Task: estimate the r²SCAN+rVV10 result for a surface Ru atom (bonded to H and 9 Ru, and to C of the adsorbate; level with the adsorbate-free surface's top heavy atom; one of 2 alike) beside reacted SiMe3F (split into C2H6FSi (on Ru) and CH3 (on Ru)) on uncovered (0001) face of ruthenium (coverage 0.99 per nm²) (remark: other products may be lower).
Answer: Ru–H bond length 1.97 Å, smallest bonded Ru–Ru distance 2.58 Å, Ru-Ru bond length (max) 2.73 Å and bond length between surface Ru and adsorbate C 2.37 Å

Q: What does r²SCAN+rVV10 give for a surface Ru atom (bonded to H, 6 Al and 4 Ru; 0.1 Å above the adsorbate-free surface's top heavy atom; one of 2 alike) beside intact adsorbed GaEt3 on bare RuAl(110) (coverage 1.00 per nm²) (remark: partly dissociated, with a bond stretched by over 18%; at best metastable, as a reacted form is lower)?
A: The Ru–H bond length is 2.02 Å, the shortest Ru–Al bond length is 2.56 Å, the Ru-Al bond length (max) is 2.61 Å, the smallest bonded Ru–Ru distance is 2.89 Å and the Ru-Ru bond length (max) is 3.02 Å.